Simulation summary

crystal  symmetry  theory  remark  result
alpha-FeC2O4·2H2O  -  r²SCAN+U+rVV10  -  elastic constant C46 -1.6 GPa
CaCu(SeO3)2  C2/c  DFT (r2SCAN)  -  elastic constant C46 14.0 GPa
Ca2Au7Al3  P2/m  DFT (r2SCAN)  -  elastic constant C11 126 GPa; elastic constant C12 85.7 GPa; elastic constant C13 71.9 GPa; elastic constant C22 192 GPa; elastic constant C23 78.5 GPa; elastic constant C33 148 GPa
NaYbSe2  R-3m  DFT (r2SCAN)  -  elastic constant C11 82.9 GPa; elastic constant C12 22.8 GPa; elastic constant C13 25.1 GPa; elastic constant C33 55.1 GPa; elastic constant C44 23.1 GPa; elastic constant C14 7.7 GPa
Rb(H2SeO3)(HSeO3)  P212121  DFT (r2SCAN)  -  elastic constant C11 33.5 GPa; elastic constant C12 13.1 GPa; elastic constant C13 13.6 GPa; elastic constant C22 24.1 GPa; elastic constant C23 12.5 GPa; elastic constant C33 35.6 GPa
SrAgCrSe3  P21/m  DFT (r2SCAN)  -  elastic constant C44 29.4 GPa; elastic constant C55 19.6 GPa; elastic constant C66 39.5 GPa; elastic constant C15 -8.2 GPa; elastic constant C25 -2.6 GPa; elastic constant C35 9.6 GPa
protactinium(V) fluoride  I4/m  r²SCAN+rVV10  -  elastic constant C11 35.1 GPa; elastic constant C12 20.3 GPa; elastic constant C13 -5.7 GPa; elastic constant C33 250 GPa; elastic constant C44 3.7 GPa; elastic constant C66 21.5 GPa
Sr3Pd2  R-3  DFT (r2SCAN)  -  elastic constant C15 -0.3 GPa
SrGe2O5  C2/c  DFT (r2SCAN)  elastically unstable  elastic constant C44 -13.0 GPa; elastic constant C55 80.3 GPa; elastic constant C66 54.8 GPa; elastic constant C15 42.8 GPa; elastic constant C25 3.5 GPa; elastic constant C35 -12.8 GPa
PdSe  R3m  DFT (r2SCAN)  -  elastic constant C11 154 GPa; elastic constant C12 69.0 GPa; elastic constant C13 79.0 GPa; elastic constant C33 153 GPa; elastic constant C44 25.2 GPa; elastic constant C14 -2.8 GPa
Ru2Rh3Pt2  C2/m  DFT (r2SCAN)  -  elastic constant C11 504 GPa; elastic constant C12 214 GPa; elastic constant C13 167 GPa; elastic constant C22 469 GPa; elastic constant C23 210 GPa; elastic constant C33 505 GPa
HfNbCuSi2  C2/m  DFT (r2SCAN)  -  elastic constant C11 317 GPa; elastic constant C12 117 GPa; elastic constant C13 89.0 GPa; elastic constant C22 297 GPa; elastic constant C23 134 GPa; elastic constant C33 328 GPa
LaRhIn5  P4/mmm  DFT (r2SCAN)  -  elastic constant C11 136 GPa; elastic constant C12 37.2 GPa; elastic constant C13 45.2 GPa; elastic constant C33 129 GPa; elastic constant C44 38.6 GPa; elastic constant C66 39.5 GPa
CaY4S6  Cmcm  DFT (r2SCAN)  -  elastic constant C44 30.4 GPa; elastic constant C55 27.0 GPa; elastic constant C66 62.7 GPa
C12H22Co5O14  P-1  r²SCAN+rVV10  -  elastic constant C45 -2.2 GPa; elastic constant C46 1.2 GPa; elastic constant C56 2.5 GPa
CaCu2O3  Cmmm  DFT (r2SCAN)  -  elastic constant C44 15.5 GPa; elastic constant C55 20.4 GPa; elastic constant C66 124 GPa
C12H12N4O3  P-1  r²SCAN+rVV10  -  elastic constant C11 20.6 GPa; elastic constant C12 15.9 GPa; elastic constant C13 13.5 GPa; elastic constant C22 33.6 GPa; elastic constant C23 9.6 GPa; elastic constant C33 30.6 GPa
CaLa2IrO6  P21/c  DFT (r2SCAN)  -  elastic constant C44 58.1 GPa; elastic constant C55 36.4 GPa; elastic constant C66 82.1 GPa; elastic constant C15 -1.4 GPa; elastic constant C25 6.0 GPa; elastic constant C35 -3.4 GPa
Zr3CoAl3Si2  P-62m  DFT (r2SCAN)  -  elastic constant C11 221 GPa; elastic constant C12 95.6 GPa; elastic constant C13 87.8 GPa; elastic constant C33 238 GPa; elastic constant C44 119 GPa
LaHfPt  P4/nmm  DFT (r2SCAN)  -  elastic constant C11 147 GPa; elastic constant C12 61.8 GPa; elastic constant C13 74.7 GPa; elastic constant C33 153 GPa; elastic constant C44 14.4 GPa; elastic constant C66 41.5 GPa
Ba4Nb3VO12  Im-3m  r²SCAN+U  -  elastic constant C11 298 GPa; elastic constant C12 88.7 GPa; elastic constant C44 93.7 GPa
InSiS3  C2/m  r²SCAN+rVV10  -  elastic constant C11 76.0 GPa; elastic constant C12 16.3 GPa; elastic constant C13 22.1 GPa; elastic constant C22 134 GPa; elastic constant C23 14.7 GPa; elastic constant C33 32.3 GPa
YAg6F12  R-3  DFT (r2SCAN)  -  elastic constant C15 -2.5 GPa
Cu2MgCr4S8  R-3m  DFT (r2SCAN)  -  elastic constant C11 167 GPa; elastic constant C12 56.5 GPa; elastic constant C13 54.7 GPa; elastic constant C33 212 GPa; elastic constant C44 47.5 GPa; elastic constant C14 0.3 GPa
BaCuIn2  Cmcm  DFT (r2SCAN)  -  elastic constant C44 17.1 GPa; elastic constant C55 37.7 GPa; elastic constant C66 20.1 GPa
La2(C4O4)(SO4)2·4H2O  P21/c  r²SCAN+rVV10  -  elastic constant C46 -5.8 GPa
Ca4Bi2O  P21/m  r²SCAN+rVV10  -  elastic constant C44 24.1 GPa; elastic constant C55 24.2 GPa; elastic constant C66 15.9 GPa; elastic constant C15 19.4 GPa; elastic constant C25 -0.7 GPa; elastic constant C35 -1.0 GPa
La3Ni4Al2  C2/m  DFT (r2SCAN)  -  elastic constant C11 101 GPa; elastic constant C12 63.3 GPa; elastic constant C13 68.0 GPa; elastic constant C22 132 GPa; elastic constant C23 62.2 GPa; elastic constant C33 110 GPa
C10H6CuN6O8  P-1  r²SCAN+rVV10  -  elastic constant C44 10.5 GPa; elastic constant C55 18.2 GPa; elastic constant C66 10.5 GPa; elastic constant C14 3.8 GPa; elastic constant C15 2.2 GPa; elastic constant C16 -1.7 GPa
La6RuRhPt2  R3  DFT (r2SCAN)  -  elastic constant C11 63.0 GPa; elastic constant C12 36.1 GPa; elastic constant C13 30.8 GPa; elastic constant C33 58.3 GPa; elastic constant C44 19.4 GPa; elastic constant C14 -0.3 GPa
Cu2NbV3(PO4)6  P1  r²SCAN+U  -  elastic constant C45 -4.9 GPa; elastic constant C46 -9.2 GPa; elastic constant C56 6.3 GPa
ZrMn12  C2  DFT (r2SCAN)  -  elastic constant C44 66.9 GPa; elastic constant C55 80.3 GPa; elastic constant C66 64.8 GPa; elastic constant C15 2.7 GPa; elastic constant C25 -3.6 GPa; elastic constant C35 0.4 GPa